Simulation summary

formula & space group & functional & result \\
\hline
LiO$_4$Re & P-1 & r2SCAN & r2SCAN band gap without spin-orbit coupling 4.64 eV \\
cubic MnZrF6 & Fm-3m & r²SCAN+U & splitting between the top valence band and the next same-spin band 0.00 eV \\
AuRuTa & I4mm & r2SCAN & Pugh's ductility index (B/G) 2.84; P-wave velocity V$_P$ 4.51 km s⁻¹; transverse speed of sound 2.21 km s⁻¹; average sound velocity 2.48 km s⁻¹; characteristic Debye temperature Θ 291 K; κ$_{ph}$,min 0.77 W/m·K \\
BaBiPd & P6$_3$/mmc & r²SCAN+rVV10 & worst-axis ρ$_{0λ}$ 106 ×10⁻¹⁶ Ω m² \\
IrRh$_4$ & I4/m & r2SCAN & total DOS at the Fermi energy calculated with SOC 1.19 per eV per atom; cohesive energy per atom with spin-orbit coupling (SOC) 5.51 eV per atom \\
Ag$_6$Ca$_2$Sr & P6/mmm & r2SCAN & bulk modulus K 46 GPa \\
Ba$_3$S$_6$ScU & R-3c & r²SCAN+rVV10 & average Ba Bader charge 1.48 e; average Sc Bader charge 1.81 e; average U Bader charge 1.89 e; average S Bader charge -1.36 e \\
PtZnZr$_6$ & I4/mmm & r2SCAN & optical absorption per unit volume of a small spherical particle in water between 400 and 700 nm 17 μm²/μm³; optical absorption per unit volume of a small spherical particle in water between 700 and 1350 nm 3.7 μm²/μm³ \\
Ru2MoGa & P4/mmm & r2SCAN & C11 377 GPa; C12 189 GPa; C13 226 GPa; C33 354 GPa; C44 155 GPa; C66 157 GPa \\
Ag$_3$NO$_3$Se & R3c & r2SCAN & shear elastic modulus 10.6 GPa; elastic modulus (E) 29.9 GPa; Poisson's ratio ν 0.41; density ρ 6.46 g/cm^3; bulk modulus under hydrostatic loading 53.7 GPa; universal anisotropy 2.9 \\
F$_2$N$_2$Pd & C2/m & r²SCAN+rVV10 & ΔE$_f$ -0.75 eV per atom \\
CsMo3Te3 & P63/m & r²SCAN+rVV10 & ΔE$_f$ -0.61 eV per atom \\
BiLa$_4$NSi & Cmcm & r²SCAN+rVV10 & average volume of lanthanum atoms by Bader partitioning 25.2 Å3; average volume of silicon atoms by Bader partitioning 41.2 Å3; average volume of bismuth atoms by Bader partitioning 45.6 Å3; average volume of nitrogen atoms by Bader partitioning 14.9 Å3 \\
Cs2SF6 & P-3m1 & r2SCAN & average Cs Bader charge 0.94 e; average S Bader charge 2.02 e; average F Bader charge -0.65 e \\
KNa$_2$Ni$_2$O$_4$ & P2$_1$/c & r²SCAN+U & net magnetization 0.11 μ_B/atom \\
Br$_4$H$_2$Mn & P-1 & r²SCAN+U+rVV10 shifted to the HSE06 gap & RI (long-wavelength limit) 1.87; optical dielectric constant 3.49; real part of the complex refractive index at 589 nm 1.91; Δn (long-wavelength limit) 0.266; birefringence at a wavelength of 589 nm 0.292; V-number 29 \\
NiPd$_5$Se & P4/mmm & r²SCAN+SOC & orbital moment μ$_L$ of Ni for b-axis magnetisation 0.085 μB; Ni orbital moment for magnetization along the c axis 0.082 μB \\
As$_2$NpY & P4/mmm & r2SCAN & total DOS at the Fermi energy calculated with SOC 0.34 per eV per atom \\
CoO$_6$Pb$_2$Te & P-1 & r²SCAN+U shifted to the HSE06 gap & E$_{onset}$ (direct absorption, α = 1/μm) 4.03 eV; calculated absorption onset energy minus bandgap 0.66 eV; E$_{onset}$ (direct absorption, α = 10/μm) 4.36 eV; α at 589 nm (direct transitions only) 0.00 per μm; ideal solar cell efficiency for a 0.5 μm thick absorber with direct absorption only 0.1 % \\
TlGeF3 & P21/m & r²SCAN+rVV10 shifted to the HSE06 gap & 589 nm refractive index along an indicatrix axis inclined at 29° to a 1.84; 589 nm refractive index for polarization 13° off the c-axis 1.85; refractive index at 589 nm for light polarized along b 1.93 \\
Sr2RuTaO6 & C2/m & r2SCAN & volume per atom 12.6 Å³ per atom \\
KBOF2 & P21/c & r²SCAN shifted to the HSE06 gap & RI (long-wavelength limit) 1.42; optical dielectric constant 2.02; real part of the complex refractive index at 589 nm 1.43; Δn (long-wavelength limit) 0.006; birefringence at a wavelength of 589 nm 0.006; V-number 120 \\
B$_2$Na$_2$O$_6$Ti & C2/m & r2SCAN & volume per atom 10.2 Å³ per atom \\
BIrZn & P2$_1$/m & r2SCAN & C44 83.2 GPa; C55 118 GPa; C66 91.4 GPa; C15 -19.9 GPa; C25 -7.3 GPa; C35 8.9 GPa \\
Cu$_2$Sc$_3$Zr & P4/mmm & r2SCAN & calculated band gap E$_g$ 0.00 eV \\
In15Bi4Sb & P4/mmm & r²SCAN+rVV10 & plasma energy ħω_p 7.15 eV; root-mean-square Fermi velocity 10.6 ×10⁵ m/s; product of resistivity and mean free path 11.0 ×10⁻¹⁶ Ω m²; ħω_p,min 6.36 eV; ħω_p (max) 7.51 eV; product of bulk resistivity and mean free path (ρ$_{0λ}$) along the optimal axis 10.1 ×10⁻¹⁶ Ω m² \\
BaSe$_4$Zr$_2$ & Cmcm & r²SCAN+rVV10 & imaginary part of the interband dielectric function at 0.5 eV 22; imaginary part of the interband dielectric function at 0.75 eV 8.8; imaginary part of the interband dielectric function at 1 eV 4.6; imaginary part of the interband dielectric function at 1.25 eV 4.3; imaginary part of the interband dielectric function at 1.5 eV 5.2; imaginary part of the interband dielectric function at 2 eV 7.0 \\
Ga$_2$Ir$_2$MgY & P-3m1 & r2SCAN & ΔE$_f$ -0.73 eV per atom \\
AlIrSr$_2$ & R3m & r²SCAN+rVV10 & bulk modulus K 31 GPa \\
Nd3Sb5O12 & I-43m & r2SCAN & average volume of neodymium atoms by Bader partitioning 16.4 Å3; average volume of antimony atoms by Bader partitioning 22.7 Å3; average volume of oxygen atoms by Bader partitioning 14.5 Å3 \\
Br$_5$Cl$_2$Cs$_3$Tl$_2$ & I4/mmm & r²SCAN+rVV10 & DOS at E$_F$ 0.17 per eV per atom \\
Cl$_6$NaSnTi & C2/c & r²SCAN+U+rVV10 shifted to the HSE06 gap & 589 nm refractive index along an indicatrix axis inclined at 38° to a 2.05; 589 nm refractive index for polarization 38° off the c-axis 2.07; refractive index at 589 nm for light polarized along b 2.08 \\